Calculations on an O atom (bonded to 3 Ga; 3.08 Å from the defect) at interstitial H (charge -1; as H on metal; nearest metals Ga at 1.6 Å, Zn at 1.9 Å, Ga at 3.0 Å, Ga at 3.3 Å and Ga at 3.6 Å) in amorphous Ga-Zn oxide (Ga:Zn = 2:1) with r2SCAN meta-GGA (remark: not checked against measurements; a learned potential made the glass; usually not the lowest form at this charge; includes a lasting rearrangement of the glass; without the cell's charged background, about 0.2 eV higher per unit of positive charge; with the core hole its sign may differ) yield an initial-state O 1s core-level binding energy shift relative to the O average in the defect-free film of 0.35 eV and an O 1s BE shift (initial state only, same atom, defective minus pristine) of 0.02 eV.

With r2SCAN meta-GGA, we obtain for an O atom (bonded to 3 In and 1 Ga; 3.51 Å from the defect) at an O vacancy holding one H (charge +1; as H on metal; the missing O was bonded to 3 In; nearest metals In at 2.2 Å, In at 2.5 Å, In at 2.6 Å, In at 2.8 Å and Ga at 3.0 Å) in non-crystalline In-Ga oxide of metal composition In:Ga = 3:1 (remark: not checked against measurements; a learned potential made the glass; without the cell's charged background, about 0.2 eV higher per unit of positive charge; with the core hole its sign may differ) an initial-state O 1s core-level binding energy shift relative to the O average in the defect-free film of -0.12 eV and an O 1s BE shift (initial state only, same atom, defective minus pristine) of -0.01 eV.

With r2SCAN meta-GGA, we obtain for an O atom (bonded to 3 In; to 4 In without the defect; 3.87 Å from the defect) at interstitial H (charge +1; as a hydroxyl; nearest metals Zn at 2.4 Å, In at 2.7 Å, In at 2.8 Å, In at 3.0 Å and In at 3.5 Å) in amorphous In-Zn oxide (In:Zn = 5:1) (remark: not checked against measurements; a learned potential made the glass; without the cell's charged background, about 0.2 eV higher per unit of positive charge; with the core hole its sign may differ) an initial-state O 1s core-level binding energy shift relative to the O average in the defect-free film of -0.42 eV and an O 1s BE shift (initial state only, same atom, defective minus pristine) of -0.12 eV.

With r2SCAN meta-GGA, we obtain for an O atom (bonded to 1 In and 3 Zn; 2.02 Å from the defect) at interstitial H (charge +1; as a hydroxyl; nearest metals Zn at 2.2 Å, Zn at 2.3 Å, Zn at 2.5 Å, Zn at 2.7 Å and Zn at 2.7 Å) in non-crystalline In-Zn oxide of metal composition In:Zn = 1:3 (remark: not checked against measurements; a learned potential made the glass; without the cell's charged background, about 0.2 eV higher per unit of positive charge; with the core hole its sign may differ) an initial-state O 1s core-level binding energy shift relative to the O average in the defect-free film of -0.01 eV and an O 1s BE shift (initial state only, same atom, defective minus pristine) of 0.23 eV.

Calculations on an O atom (bonded to 3 In and 1 Zn; 3.47 Å from the defect) at an O vacancy (charge +2; the missing O was bonded to 2 In and 1 Ga; nearest metals In at 2.0 Å, In at 2.3 Å, Ga at 2.5 Å, In at 3.1 Å and In at 3.4 Å) in amorphous oxide with a metal composition of In:Ga:Zn = 2:1:1 with r2SCAN meta-GGA (remark: not checked against measurements; a learned potential made the glass; includes a lasting rearrangement of the glass; without the cell's charged background, about 0.2 eV higher per unit of positive charge; with the core hole its sign may differ) yield an initial-state O 1s core-level binding energy shift relative to the O average in the defect-free film of 0.43 eV and an O 1s BE shift (initial state only, same atom, defective minus pristine) of 0.28 eV.

With r2SCAN meta-GGA, we obtain for an O atom (bonded to 3 Ga; 2.92 Å from the defect) at an O vacancy with one H 3.9 Å away (charge +1; as H on metal; the missing O was bonded to 3 Ga; the metals nearest to the vacant site are Ga at 1.8 Å, Ga at 2.1 Å, Ga at 2.4 Å, Ga at 2.9 Å and Ga at 3.2 Å) in non-crystalline Ga-Zn oxide of metal composition Ga:Zn = 5:1 (remark: not checked against measurements; a learned potential made the glass; without the cell's charged background, about 0.2 eV higher per unit of positive charge; with the core hole its sign may differ) an initial-state O 1s core-level binding energy shift relative to the O average in the defect-free film of 0.80 eV and an O 1s BE shift (initial state only, same atom, defective minus pristine) of 0.49 eV.

With r2SCAN meta-GGA, we obtain for an O atom (bonded to 2 In and 1 Ga; 3.19 Å from the defect) at interstitial H (charge -1; as a hydroxyl; nearest metals Ga at 2.6 Å, Ga at 2.6 Å, Ga at 2.7 Å, Ga at 2.8 Å and Ga at 3.0 Å) in amorphous In-Ga oxide (In:Ga = 1:5) (remark: not checked against measurements; a learned potential made the glass; metals trap two of the electrons, and in HSE06 such forms are almost never as stable as charge +1; includes a lasting rearrangement of the glass; without the cell's charged background, about 0.2 eV higher per unit of positive charge; with the core hole its sign may differ) an initial-state O 1s core-level binding energy shift relative to the O average in the defect-free film of 0.17 eV and an O 1s BE shift (initial state only, same atom, defective minus pristine) of 0.17 eV.

Calculations on an O atom (bonded to 1 Ga and 2 Zn; 3.93 Å from the defect) at an O vacancy holding one H (charge -1; as H on metal; the missing O was bonded to 1 Ga and 3 Zn; nearest metals Ga at 1.8 Å, Zn at 2.1 Å, Zn at 2.2 Å, Zn at 2.8 Å and Zn at 3.2 Å) in non-crystalline Ga-Zn oxide of metal composition Ga:Zn = 1:2 with r2SCAN meta-GGA (remark: not checked against measurements; a learned potential made the glass; metals trap two of the electrons, and in HSE06 such forms are almost never as stable as charge +1; without the cell's charged background, about 0.2 eV higher per unit of positive charge; with the core hole its sign may differ) yield an initial-state O 1s core-level binding energy shift relative to the O average in the defect-free film of -0.34 eV and an O 1s BE shift (initial state only, same atom, defective minus pristine) of 0.16 eV.

With r2SCAN meta-GGA, we obtain for an O atom (bonded to 3 Ga; to 4 Ga without the defect; 3.81 Å from the defect) at an O vacancy holding two H (charge 0; as two H on metals; the missing O was bonded to 2 Ga and 1 Zn; nearest metals Ga at 1.8 Å, Ga at 2.4 Å, Zn at 2.6 Å, Ga at 3.0 Å and Ga at 3.6 Å) in amorphous In-Ga-Zn oxide (In:Ga:Zn = 1:4:1) (remark: not checked against measurements; a learned potential made the glass; includes a lasting rearrangement of the glass; with the core hole its sign may differ) an initial-state O 1s core-level binding energy shift relative to the O average in the defect-free film of 0.46 eV and an O 1s BE shift (initial state only, same atom, defective minus pristine) of -0.33 eV.

With r2SCAN meta-GGA, we obtain for an O atom (bonded to 1 In and 3 Zn; 3.35 Å from the defect) at an O vacancy with one H 3.6 Å away (charge -1; as H on metal; the missing O was bonded to 1 In, 2 Ga and 1 Zn; the metals nearest to the vacant site are Ga at 1.3 Å, In at 1.7 Å, Zn at 2.7 Å, Ga at 3.1 Å and Zn at 3.3 Å) in amorphous oxide with a metal composition of In:Ga:Zn = 2:1:3 (remark: not checked against measurements; a learned potential made the glass; metals trap two of the electrons, and in HSE06 such forms are almost never as stable as charge +1; without the cell's charged background, about 0.2 eV higher per unit of positive charge; with the core hole its sign may differ) an initial-state O 1s core-level binding energy shift relative to the O average in the defect-free film of -0.07 eV and an O 1s BE shift (initial state only, same atom, defective minus pristine) of 0.38 eV.

With r2SCAN meta-GGA, we obtain for an O atom (bonded to 3 In; 2.44 Å from the defect) at interstitial H (charge -1; as H on metal; nearest metals Zn at 1.6 Å, In at 1.9 Å, In at 2.3 Å, Zn at 3.0 Å and Zn at 3.5 Å) in amorphous oxide with a metal composition of In:Ga:Zn = 3:1:1 (remark: not checked against measurements; a learned potential made the glass; usually not the lowest form at this charge; without the cell's charged background, about 0.2 eV higher per unit of positive charge; with the core hole its sign may differ) an initial-state O 1s core-level binding energy shift relative to the O average in the defect-free film of -0.68 eV and an O 1s BE shift (initial state only, same atom, defective minus pristine) of -0.28 eV.

With r2SCAN meta-GGA, we obtain for an O atom (bonded to 2 In and 1 Zn; 3.12 Å from the defect) at two interstitial H from a split H2 (charge 0; as one H on metal and a hydroxyl; the metals nearest to either H are Zn at 1.7 Å, In at 2.1 Å, In at 2.6 Å, In at 2.8 Å and In at 2.9 Å) in non-crystalline In-Zn oxide of metal composition In:Zn = 2:1 (remark: not checked against measurements; a learned potential made the glass; with the core hole its sign may differ) an initial-state O 1s core-level binding energy shift relative to the O average in the defect-free film of 0.23 eV and an O 1s BE shift (initial state only, same atom, defective minus pristine) of 0.12 eV.

With r2SCAN meta-GGA, we obtain for an O atom (bonded to 1 In, 1 Ga and 1 Zn; 3.00 Å from the defect) at an O vacancy holding two H (charge +2; as one H on metal and a hydroxyl; the missing O was bonded to 1 In, 1 Ga and 1 Zn; nearest metals Ga at 1.7 Å, In at 2.3 Å, Zn at 2.4 Å, In at 3.3 Å and Zn at 3.4 Å) in amorphous oxide with a metal composition of In:Ga:Zn = 2:1:2 (remark: not checked against measurements; a learned potential made the glass; without the cell's charged background, about 0.2 eV higher per unit of positive charge; with the core hole its sign may differ) an initial-state O 1s core-level binding energy shift relative to the O average in the defect-free film of -0.50 eV and an O 1s BE shift (initial state only, same atom, defective minus pristine) of -0.29 eV.

Calculations on an O atom (neighbours Ga at 1.81 Å (which has 4 O), Ga at 1.95 Å (5 O), In at 2.22 Å (6 O); 2.66 Å from the defect) at an O vacancy (charge 0; the missing O was bonded to 1 In and 3 Ga; nearest metals Ga at 1.6 Å, Ga at 1.7 Å, Ga at 2.3 Å, In at 2.7 Å and Ga at 3.2 Å) in non-crystalline In-Ga oxide of metal composition In:Ga = 1:2 with r2SCAN meta-GGA (remark: not checked against measurements; a learned potential made the glass; with the core hole its sign may differ) yield an initial-state O 1s core-level binding energy shift relative to the O average in the defect-free film of 0.12 eV and an O 1s BE shift (initial state only, same atom, defective minus pristine) of 0.31 eV.

Calculations on an O atom (bonded to 1 In and 2 Ga; 3.07 Å from the defect) at an O vacancy holding two H (charge +2; as one H on metal and a hydroxyl; the missing O was bonded to 2 In, 1 Ga and 1 Zn; nearest metals Zn at 1.8 Å, Ga at 1.9 Å, In at 2.8 Å, In at 2.8 Å and In at 3.2 Å) in amorphous In-Ga-Zn oxide (In:Ga:Zn = 3:2:1) with r2SCAN meta-GGA (remark: not checked against measurements; a learned potential made the glass; without the cell's charged background, about 0.2 eV higher per unit of positive charge; with the core hole its sign may differ) yield an initial-state O 1s core-level binding energy shift relative to the O average in the defect-free film of 0.32 eV and an O 1s BE shift (initial state only, same atom, defective minus pristine) of 0.23 eV.

Calculations on an O atom (bonded to 2 In and 1 Ga; 2.78 Å from the defect) at an O vacancy (charge 0; the missing O was bonded to 3 In and 1 Ga; nearest metals Ga at 1.5 Å, In at 2.0 Å, In at 2.4 Å, In at 2.5 Å and Ga at 3.5 Å) in non-crystalline In-Ga oxide of metal composition In:Ga = 1:1 with r2SCAN meta-GGA (remark: not checked against measurements; a learned potential made the glass; with the core hole its sign may differ) yield an initial-state O 1s core-level binding energy shift relative to the O average in the defect-free film of -0.39 eV and an O 1s BE shift (initial state only, same atom, defective minus pristine) of -0.05 eV.

Calculations on an O atom (bonded to 1 In, 2 Ga and 1 Zn; 3.47 Å from the defect) at interstitial H (charge +1; as a hydroxyl; nearest metals Ga at 2.4 Å, Zn at 2.6 Å, Ga at 2.7 Å, Ga at 3.3 Å and In at 3.4 Å) in amorphous oxide with a metal composition of In:Ga:Zn = 1:2:1 with r2SCAN meta-GGA (remark: not checked against measurements; a learned potential made the glass; without the cell's charged background, about 0.2 eV higher per unit of positive charge; with the core hole its sign may differ) yield an initial-state O 1s core-level binding energy shift relative to the O average in the defect-free film of 0.42 eV and an O 1s BE shift (initial state only, same atom, defective minus pristine) of 0.14 eV.

With r2SCAN meta-GGA, we obtain for an O atom (bonded to 2 In and 2 Zn; 3.65 Å from the defect) at interstitial H (charge -1; as H on metal; nearest metals Zn at 1.7 Å, Zn at 1.8 Å, In at 2.9 Å, Zn at 3.0 Å and Zn at 3.2 Å) in non-crystalline In-Zn oxide of metal composition In:Zn = 1:2 (remark: not checked against measurements; a learned potential made the glass; usually not the lowest form at this charge; without the cell's charged background, about 0.2 eV higher per unit of positive charge; with the core hole its sign may differ) an initial-state O 1s core-level binding energy shift relative to the O average in the defect-free film of 0.04 eV and an O 1s BE shift (initial state only, same atom, defective minus pristine) of -0.09 eV.

Calculations on an O atom (bonded to 3 In and 1 Zn; 3.93 Å from the defect) at interstitial H (charge -1; as a hydroxyl; nearest metals Zn at 2.4 Å, Zn at 2.4 Å, In at 2.6 Å, In at 2.7 Å and Ga at 3.1 Å) in amorphous oxide with a metal composition of In:Ga:Zn = 5:1:6 with r2SCAN meta-GGA (remark: not checked against measurements; a learned potential made the glass; it may ionize in a larger cell; metals trap two of the electrons, and in HSE06 such forms are almost never as stable as charge +1; without the cell's charged background, about 0.2 eV higher per unit of positive charge; with the core hole its sign may differ) yield an initial-state O 1s core-level binding energy shift relative to the O average in the defect-free film of 0.10 eV and an O 1s BE shift (initial state only, same atom, defective minus pristine) of -0.16 eV.

With r2SCAN meta-GGA, we obtain for an O atom (bonded to 1 Ga and 2 Zn; 3.92 Å from the defect) at interstitial H (charge -1; as a hydroxyl; nearest metals Zn at 2.4 Å, Ga at 2.5 Å, Ga at 2.6 Å, Zn at 2.6 Å and Ga at 2.9 Å) in non-crystalline Ga-Zn oxide of metal composition Ga:Zn = 1:1 (remark: not checked against measurements; a learned potential made the glass; metals trap two of the electrons; without the cell's charged background, about 0.2 eV higher per unit of positive charge; with the core hole its sign may differ) an initial-state O 1s core-level binding energy shift relative to the O average in the defect-free film of -0.34 eV and an O 1s BE shift (initial state only, same atom, defective minus pristine) of 0.15 eV.

Calculations on an O atom (bonded to 1 In and 2 Ga; to 1 In and 3 Ga without the defect; 2.94 Å from the defect) at an O vacancy holding one H (charge +1; as H on metal; the missing O was bonded to 1 In, 1 Ga and 1 Zn; nearest metals In at 1.7 Å, Zn at 2.1 Å, Ga at 2.4 Å, In at 3.2 Å and In at 3.4 Å) in amorphous oxide with a metal composition of In:Ga:Zn = 2:3:1 with r2SCAN meta-GGA (remark: not checked against measurements; a learned potential made the glass; includes a lasting rearrangement of the glass; without the cell's charged background, about 0.2 eV higher per unit of positive charge; with the core hole its sign may differ) yield an initial-state O 1s core-level binding energy shift relative to the O average in the defect-free film of 0.13 eV and an O 1s BE shift (initial state only, same atom, defective minus pristine) of -0.35 eV.

Calculations on an O atom (neighbours Ga at 1.85 Å (which has 4 O), Ga at 1.87 Å (4 O), Zn at 1.89 Å (4 O); 3.71 Å from the defect) at an O vacancy (charge 0; the missing O was bonded to 2 Ga and 1 Zn; nearest metals Zn at 1.5 Å, Ga at 1.8 Å, Ga at 2.1 Å, Zn at 3.1 Å and Zn at 3.3 Å) in amorphous In-Ga-Zn oxide (In:Ga:Zn = 1:1:2) with r2SCAN meta-GGA (remark: not checked against measurements; a learned potential made the glass; includes a lasting rearrangement of the glass; with the core hole its sign may differ) yield an initial-state O 1s core-level binding energy shift relative to the O average in the defect-free film of -0.10 eV and an O 1s BE shift (initial state only, same atom, defective minus pristine) of -0.66 eV.

Calculations on an O atom (bonded to 4 In; 2.99 Å from the defect) at an O vacancy (charge 0; the missing O was bonded to 4 In; nearest metals In at 1.8 Å, In at 2.0 Å, In at 2.4 Å, In at 2.7 Å and In at 3.9 Å) in amorphous oxide with a metal composition of In:Ga:Zn = 10:1:1 with r2SCAN meta-GGA (remark: not checked against measurements; a learned potential made the glass; with the core hole its sign may differ) yield an initial-state O 1s core-level binding energy shift relative to the O average in the defect-free film of 0.11 eV and an O 1s BE shift (initial state only, same atom, defective minus pristine) of 0.06 eV.

With r2SCAN meta-GGA, we obtain for an O atom (bonded to 2 In and 1 Ga; to 2 In, 1 Ga and 1 Zn without the defect; 2.37 Å from the defect) at an O vacancy (charge +2; the missing O was bonded to 2 In and 1 Zn; nearest metals Zn at 2.2 Å, In at 2.3 Å, In at 2.4 Å, Zn at 2.7 Å and In at 3.0 Å) in amorphous oxide with a metal composition of In:Ga:Zn = 3:1:2 (remark: not checked against measurements; a learned potential made the glass; includes a lasting rearrangement of the glass; without the cell's charged background, about 0.2 eV higher per unit of positive charge; with the core hole its sign may differ) an initial-state O 1s core-level binding energy shift relative to the O average in the defect-free film of 0.45 eV and an O 1s BE shift (initial state only, same atom, defective minus pristine) of 0.35 eV.

Calculations on an O atom (bonded to 1 In and 2 Zn; 3.71 Å from the defect) at an O vacancy holding one H (charge +1; as H on metal; the missing O was bonded to 4 Zn; nearest metals Zn at 1.9 Å, Zn at 1.9 Å, Zn at 2.1 Å, Zn at 2.6 Å and Zn at 3.2 Å) in amorphous In-Zn oxide (In:Zn = 1:5) with r2SCAN meta-GGA (remark: not checked against measurements; a learned potential made the glass; without the cell's charged background, about 0.2 eV higher per unit of positive charge; with the core hole its sign may differ) yield an initial-state O 1s core-level binding energy shift relative to the O average in the defect-free film of -0.29 eV and an O 1s BE shift (initial state only, same atom, defective minus pristine) of 0.01 eV.

With r2SCAN meta-GGA, we obtain for an O atom (bonded to 1 In and 3 Zn; 3.36 Å from the defect) at interstitial H (charge -1; as H on metal; nearest metals Zn at 1.7 Å, Zn at 1.9 Å, In at 2.3 Å, Ga at 2.4 Å and Zn at 3.1 Å) in amorphous oxide with a metal composition of In:Ga:Zn = 5:1:3 (remark: not checked against measurements; a learned potential made the glass; usually not the lowest form at this charge; without the cell's charged background, about 0.2 eV higher per unit of positive charge; with the core hole its sign may differ) an initial-state O 1s core-level binding energy shift relative to the O average in the defect-free film of -0.49 eV and an O 1s BE shift (initial state only, same atom, defective minus pristine) of 0.07 eV.

With r2SCAN meta-GGA, we obtain for an O atom (bonded to 2 In and 2 Zn; 3.58 Å from the defect) at an O vacancy (charge +2; the missing O was bonded to 1 In and 3 Zn; nearest metals In at 1.9 Å, Zn at 2.2 Å, Zn at 2.6 Å, Zn at 3.0 Å and Zn at 3.3 Å) in amorphous In-Zn oxide (In:Zn = 1:1) (remark: not checked against measurements; a learned potential made the glass; includes a lasting rearrangement of the glass; without the cell's charged background, about 0.2 eV higher per unit of positive charge; with the core hole its sign may differ) an initial-state O 1s core-level binding energy shift relative to the O average in the defect-free film of 0.54 eV and an O 1s BE shift (initial state only, same atom, defective minus pristine) of 0.22 eV.

With r2SCAN meta-GGA, we obtain for an O atom (bonded to 4 In; 3.73 Å from the defect) at an O vacancy holding one H (charge -1; as H on metal; the missing O was bonded to 1 In, 1 Ga and 2 Zn; nearest metals Zn at 1.6 Å, Ga at 1.7 Å, Zn at 2.0 Å, In at 2.6 Å and Zn at 3.2 Å) in amorphous oxide with a metal composition of In:Ga:Zn = 4:2:3 (remark: not checked against measurements; a learned potential made the glass; it may ionize in a larger cell; metals trap two of the electrons, and in HSE06 such forms are almost never as stable as charge +1; without the cell's charged background, about 0.2 eV higher per unit of positive charge; with the core hole its sign may differ) an initial-state O 1s core-level binding energy shift relative to the O average in the defect-free film of -0.07 eV and an O 1s BE shift (initial state only, same atom, defective minus pristine) of -0.06 eV.

With r2SCAN meta-GGA, we obtain for an O atom (bonded to 2 Ga and 1 Zn; 2.58 Å from the defect) at an O vacancy (charge +2; the missing O was bonded to 1 In, 1 Ga and 2 Zn; nearest metals Zn at 2.2 Å, Zn at 2.4 Å, Ga at 2.5 Å, In at 2.6 Å and Ga at 3.5 Å) in amorphous InGaZnO4 (remark: not checked against measurements; a learned potential made the glass; without the cell's charged background, about 0.2 eV higher per unit of positive charge; with the core hole its sign may differ) an initial-state O 1s core-level binding energy shift relative to the O average in the defect-free film of 0.08 eV and an O 1s BE shift (initial state only, same atom, defective minus pristine) of 0.09 eV.

Calculations on an O atom (bonded to 2 Ga and 1 Zn; 2.97 Å from the defect) at interstitial H (charge -1; as H on metal; nearest metals Zn at 1.8 Å, In at 2.0 Å, Zn at 2.0 Å, Ga at 3.1 Å and Zn at 3.6 Å) in amorphous In-Ga-Zn oxide (In:Ga:Zn = 1:3:2) with r2SCAN meta-GGA (remark: not checked against measurements; a learned potential made the glass; usually not the lowest form at this charge; includes a lasting rearrangement of the glass; without the cell's charged background, about 0.2 eV higher per unit of positive charge; with the core hole its sign may differ) yield an initial-state O 1s core-level binding energy shift relative to the O average in the defect-free film of 0.47 eV and an O 1s BE shift (initial state only, same atom, defective minus pristine) of 0.31 eV.

Calculations on an O atom (bonded to 3 In and 1 Zn; 2.96 Å from the defect) at interstitial H (charge +1; as a hydroxyl; nearest metals Zn at 2.3 Å, Ga at 2.5 Å, In at 2.6 Å, In at 3.4 Å and In at 3.4 Å) in amorphous In-Ga-Zn oxide (In:Ga:Zn = 4:1:1) with r2SCAN meta-GGA (remark: not checked against measurements; a learned potential made the glass; includes a lasting rearrangement of the glass; without the cell's charged background, about 0.2 eV higher per unit of positive charge; with the core hole its sign may differ) yield an initial-state O 1s core-level binding energy shift relative to the O average in the defect-free film of 0.12 eV and an O 1s BE shift (initial state only, same atom, defective minus pristine) of -0.04 eV.

With r2SCAN meta-GGA, we obtain for an O atom (bonded to 1 In, 1 Ga and 1 Zn; 3.09 Å from the defect) at interstitial H (charge -1; as a hydroxyl; nearest metals Ga at 2.5 Å, Zn at 2.7 Å, Ga at 2.8 Å, Zn at 2.9 Å and In at 2.9 Å) in amorphous In-Ga-Zn oxide (In:Ga:Zn = 1:3:6) (remark: not checked against measurements; a learned potential made the glass; metals trap two of the electrons, and in HSE06 such forms are almost never as stable as charge +1; includes a lasting rearrangement of the glass; without the cell's charged background, about 0.2 eV higher per unit of positive charge; with the core hole its sign may differ) an initial-state O 1s core-level binding energy shift relative to the O average in the defect-free film of -0.55 eV and an O 1s BE shift (initial state only, same atom, defective minus pristine) of -0.19 eV.